{"formula": "reaction Mo(PhEt)2* → Mo(cyclo[C(CHCH3)CHCHCHCHCH])(PhEt)* + H* on Mo(110) precovered with 9.1 H per nm²", "case": "1.75 nm² cell, PhEt: ethylbenzene", "xc": "rev-vdW-DF2", "remark": "this method missed its lab check on clean surfaces' barriers; any barrier to entering the layer is left out", "ETS relative to the gas-phase reactant [eV]": -1.62}
{"formula": "the reaction Rh(acac)(cod)* → Rh(CH3C(O)CHC(CH2)O)(cod)* + H* on Rh(111) precovered with 5.7 NH per nm²", "case": "1.57 nm² cell, acac: acetylacetonate, cod: 1,5-cyclooctadiene", "xc": "r2SCAN+rVV10//rev-vdW-DF2", "remark": "the same calculation in rev-vdW-DF2 missed its lab check on clean surfaces' barriers; any barrier to entering the layer is left out; the slab's lower magnetic state isn't used", "ETS relative to the gas-phase reactant [eV]": -0.70}
{"formula": "the reaction Ru(acac)3* → Ru(CH3C(O)CHC(CH2)O)(acac)2* + H* on Ru(0001) precovered with 5.0 O per nm²", "case": "1.59 nm² cell, acac: acetylacetonate", "xc": "optB88-vdW//rev-vdW-DF2", "remark": "the same calculation in rev-vdW-DF2 missed its lab check on clean surfaces' barriers; any barrier to entering the layer is left out", "ETS relative to the gas-phase reactant [eV]": -2.35}